Calculated properties

bare CoSi2(111), ending in a Si-Co-Si trilayer, ordered monolayer of the amine C8H19N (R-NH2 → RNH2*, R = octyl), 3.28 molecules/nm², 2 per cell
functional: optB88-vdW on rev-vdW-DF2 geometries
remark: not checked against measurements; noisy by about 0.05 eV
work function of the uncoated surface: 5.32 eV

bare Pt(111), ordered monolayer of the phosphonic acid C2H7O3P (R-PO(OH)2 → RPO3H* + ½ H2, R = ethyl), 5 molecules per nm², 1 per cell
functional: rev-vdW-DF2
remark: not checked against measurements
work function of the uncoated surface: 5.99 eV

bare Ir(111) surface, ordered monolayer of the amine C8H19N (R-NH2 → RNH2*, R = octyl), 5.24 molecules/nm², 1 per cell
functional: rev-vdW-DF2
remark: not checked against measurements
work function of the uncoated surface: 5.79 eV

bare WC(0001), ending in W, ordered monolayer of the carboxylic acid C9H18O2 (R-COOH → RCOO* + ½ H2, R = octyl), 4.55 molecules per nm², 1 per cell
functional: optB88-vdW on rev-vdW-DF2 geometries
remark: not checked against measurements; noisy by about 0.05 eV
work function of the uncoated surface: 5.07 eV

bare Al(111) surface, ordered monolayer of the phosphonic acid C6H7O3P (R-PO(OH)2 → RPO3H* + ½ H2, R = phenyl), 4.15 molecules/nm², 2 per cell
functional: rev-vdW-DF2
remark: not checked against measurements
work function of the uncoated surface: 4.23 eV

bare W(110) surface, ordered monolayer of the carboxylic acid C12H22O2 (R-COOH → RCOO* + ½ H2, R = undec-10-enyl), 4.04 molecules/nm², 2 per cell
functional: BEEF-vdW on rev-vdW-DF2 geometries
remark: not checked against measurements
work function of the uncoated surface: 5.07 eV

bare Ni(111), ordered monolayer of the thiol C6H6S (R-SH → RS* + ½ H2, R = phenyl), 3.85 molecules per nm², 2 per cell
functional: rev-vdW-DF2
remark: not checked against measurements
work function of the uncoated surface: 5.37 eV

bare Cu(110) surface, ordered monolayer of the phosphonic acid C6H7O3P (R-PO(OH)2 → RPO3H* + ½ H2, R = phenyl), 3.19 molecules/nm², 2 per cell
functional: optB88-vdW on rev-vdW-DF2 geometries
remark: not checked against measurements; noisy by about 0.05 eV
work function of the uncoated surface: 4.75 eV

bare Ta(110) surface, ordered monolayer of the amine C6H7N (R-NH2 → RNH2*, R = phenyl), 4.35 molecules/nm², 2 per cell
functional: BEEF-vdW on rev-vdW-DF2 geometries
remark: not checked against measurements
work function of the uncoated surface: 5.01 eV

bare RuO2(110), ordered monolayer of the carboxylic acid C5H10O2 (R-COOH → RCOO* + H*, R = butyl, H* on a surface anion), 2.55 molecules per nm², 1 per cell
functional: r2SCAN+rVV10 on rev-vdW-DF2 geometries
remark: not checked against measurements; r2SCAN+rVV10's magnetism here may be an artefact
work function of the uncoated surface: 5.61 eV

bare Rh(111) surface, ordered monolayer of the alcohol C8H18O (R-OH → RO* + ½ H2, R = octyl), 5.36 molecules/nm², 1 per cell
functional: optB88-vdW on rev-vdW-DF2 geometries
remark: not checked against measurements; noisy by about 0.05 eV
work function of the uncoated surface: 5.46 eV

pristine (110) face of NiAl, ordered monolayer of the carboxylic acid C3H6O2 (R-COOH → RCOO* + ½ H2, R = ethyl), 4.33 molecules/nm², 1 per cell
functional: optB88-vdW on rev-vdW-DF2 geometries
remark: not checked against measurements; noisy by about 0.05 eV
work function of the uncoated surface: 4.91 eV

pristine (001) surface of β-Mo2N, ordered monolayer of the thiol C18H38S (R-SH → RS* + ½ H2, R = octadecyl), 5.54 molecules/nm², 1 per cell
functional: BEEF-vdW on rev-vdW-DF2 geometries
remark: not checked against measurements; r2SCAN+rVV10's magnetism here may be an artefact
work function of the uncoated surface: 4.06 eV

bare Au(111) surface, ordered monolayer of the carboxylic acid C7H6O2 (R-COOH → RCOO* + ½ H2, R = phenyl), 3.43 molecules/nm², 1 per cell
functional: optB88-vdW on rev-vdW-DF2 geometries
remark: not checked against measurements; noisy by about 0.05 eV; without the herringbone reconstruction
work function of the uncoated surface: 5.49 eV

bare TiN(100), ordered monolayer of the amine C10H6F17N (R-NH2 → RNH2*, R = 1H,1H,2H,2H-perfluorodecyl), 3.2 molecules per nm², 2 per cell
functional: optB88-vdW on rev-vdW-DF2 geometries
remark: not checked against measurements; noisy by about 0.05 eV
work function of the uncoated surface: 3.19 eV

pristine (110) face of RuAl, ordered monolayer of the phosphonic acid C12H27O3P (R-PO(OH)2 → RPO3H* + ½ H2, R = dodecyl), 3.99 molecules/nm², 1 per cell
functional: optB88-vdW on rev-vdW-DF2 geometries
remark: not checked against measurements; r2SCAN+rVV10's magnetism here may be an artefact; noisy by about 0.05 eV
work function of the uncoated surface: 4.92 eV

clean Ta-terminated θ-TaN(0001), ordered monolayer of the thiol C12H26S (R-SH → RS* + ½ H2, R = dodecyl), 5.38 molecules/nm², 2 per cell
functional: r2SCAN+rVV10 on rev-vdW-DF2 geometries
remark: not checked against measurements
work function of the uncoated surface: 5.24 eV

bare Nb(110) surface, ordered monolayer of the phosphonic acid C8H19O3P (R-PO(OH)2 → RPO3H* + ½ H2, R = octyl), 4.34 molecules/nm², 1 per cell
functional: optB88-vdW on rev-vdW-DF2 geometries
remark: not checked against measurements; noisy by about 0.05 eV
work function of the uncoated surface: 4.71 eV

bare Ag(111), ordered monolayer of the thiol C11H22S (R-SH → RS* + ½ H2, R = undec-10-enyl), 4.63 molecules per nm², 1 per cell
functional: r2SCAN+rVV10 on rev-vdW-DF2 geometries
remark: not checked against measurements
work function of the uncoated surface: 4.53 eV

clean tetragonal W2N(001) with the β-Mo2N structure, ordered monolayer of the phosphonic acid C12H27O3P (R-PO(OH)2 → RPO3H* + ½ H2, R = dodecyl), 3.64 molecules/nm², 2 per cell
functional: r2SCAN+rVV10 on rev-vdW-DF2 geometries
remark: not checked against measurements
work function of the uncoated surface: 3.92 eV

bare Re(0001) surface, ordered monolayer of the amine C6H7N (R-NH2 → RNH2*, R = phenyl), 5.08 molecules/nm², 2 per cell
functional: BEEF-vdW on rev-vdW-DF2 geometries
remark: not checked against measurements
work function of the uncoated surface: 5.23 eV

bare Ti(0001) surface, ordered monolayer of the carboxylic acid C9H18O2 (R-COOH → RCOO* + ½ H2, R = octyl), 3.85 molecules/nm², 2 per cell
functional: r2SCAN+rVV10 on rev-vdW-DF2 geometries
remark: not checked against measurements; r2SCAN+rVV10's magnetism here may be an artefact
work function of the uncoated surface: 4.62 eV

bare Co(0001) surface, ordered monolayer of the sulfonic acid C6H6O3S (R-SO3H → RSO3* + ½ H2, R = phenyl), 3.17 molecules/nm², 1 per cell
functional: optB88-vdW on rev-vdW-DF2 geometries
remark: not checked against measurements; noisy by about 0.05 eV
work function of the uncoated surface: 5.23 eV